Computed values

Q: What does r2SCAN and r2SCAN+rVV10 give for CuCdAlTe3 [#8] (remark: signs depend on the cell's orientation)?
A: The linear electro-optic coefficient r11 is -4.38 pm/V, the linear electro-optic coefficient r33 is 3.13 pm/V, the linear electro-optic coefficient r31 is 2.79 pm/V, the linear electro-optic coefficient r53 is 2.62 pm/V, the linear electro-optic coefficient r21 is 2.32 pm/V and the linear electro-optic coefficient r42 is -2.11 pm/V.

Task: estimate the r2SCAN and r2SCAN+rVV10 result for BiAs2S4 [P1] (remark: signs depend on the cell's orientation).
Answer: linear electro-optic coefficient r22 -12.3 pm/V, linear electro-optic coefficient r33 -10.9 pm/V, linear electro-optic coefficient r42 -9.82 pm/V, linear electro-optic coefficient r51 -9.65 pm/V, linear electro-optic coefficient r11 8.43 pm/V and linear electro-optic coefficient r43 6.37 pm/V

Q: What does DFT-r2SCAN give for Li2Si2O5 [#37] (remark: signs depend on the cell's orientation)?
A: The linear electro-optic coefficient r33 is -0.83 pm/V, the linear electro-optic coefficient r13 is 0.33 pm/V, the linear electro-optic coefficient r51 is 0.30 pm/V, the linear electro-optic coefficient r42 is 0.08 pm/V and the linear electro-optic coefficient r23 is 0.07 pm/V.

Task: estimate the DFT-r2SCAN result for orthorhombic BaSiO3 (remark: signs depend on the cell's orientation).
Answer: linear electro-optic coefficient r63 -1.35 pm/V, linear electro-optic coefficient r41 -0.27 pm/V and linear electro-optic coefficient r52 -0.05 pm/V

Q: What does DFT-r2SCAN give for Na3Y(CO3)3 [#40] (remark: signs depend on the cell's orientation)?
A: The linear electro-optic coefficient r33 is -3.28 pm/V, the linear electro-optic coefficient r13 is 0.56 pm/V, the linear electro-optic coefficient r51 is 0.54 pm/V, the linear electro-optic coefficient r42 is -0.36 pm/V and the linear electro-optic coefficient r23 is -0.34 pm/V.

Task: estimate the DFT-r2SCAN result for Ca4LuO(BO3)3 [Cm] (remark: signs depend on the cell's orientation).
Answer: linear electro-optic coefficient r13 0.75 pm/V, linear electro-optic coefficient r23 -0.64 pm/V, linear electro-optic coefficient r53 0.62 pm/V and linear electro-optic coefficient r51 0.49 pm/V

Q: What does r2SCAN and r2SCAN+rVV10 give for CdBeTe2 [#26] (remark: signs depend on the cell's orientation)?
A: The linear electro-optic coefficient r33 is -3.33 pm/V, the linear electro-optic coefficient r23 is 1.93 pm/V, the linear electro-optic coefficient r42 is 1.51 pm/V, the linear electro-optic coefficient r51 is 1.38 pm/V and the linear electro-optic coefficient r13 is 0.94 pm/V.

Q: What does DFT-r2SCAN give for TlBSe3 [#9] (remark: signs depend on the cell's orientation)?
A: The linear electro-optic coefficient r62 is 5.69 pm/V, the linear electro-optic coefficient r51 is 5.51 pm/V, the linear electro-optic coefficient r13 is 4.09 pm/V, the linear electro-optic coefficient r33 is -3.80 pm/V, the linear electro-optic coefficient r31 is -3.22 pm/V and the linear electro-optic coefficient r11 is -3.16 pm/V.